Simulation summary

| crystal | case | functional | remark | result |
|---|---|---|---|---|
| freestanding ZrO2 membrane with (101) faces and 12 cation layers, derived from the polar oIII polymorph (Pca2_1) | P ∥ c, OH⁻(ads) on the P+ face and H⁺(ads) on the P− face, 1 of each per 37 Å² cell | PBEsol on r2SCAN+rVV10 geometries | not checked against measurements | surface energy (mean of both faces, relative to the crystal and free H2O at 0 K) 1.1 J/m²; energy relative to the bulk monoclinic (P21/c) phase and free H2O at 0 K 272.9 meV per cation; energy of the crystal that it was cut from relative to the bulk monoclinic (P21/c) phase 52.3 meV per cation |
| isolated slab with 8 metal-atom layers built from bulk P21/c Hf0.5Zr0.5O2 in the (-101) orientation | Hf/Zr in alternate layers, double-sided adsorption, 1 HCl per side, cell area 35 Å² | r2SCAN+rVV10 | not checked against measurements | surface energy (mean of both faces, relative to the crystal and free HCl at 0 K) 0.7 J/m²; energy relative to the bulk monoclinic (P21/c) phase and free HCl at 0 K 185.7 meV per cation; energy change from the bare film (per HCl taken up, negative if favorable) -2.290 eV |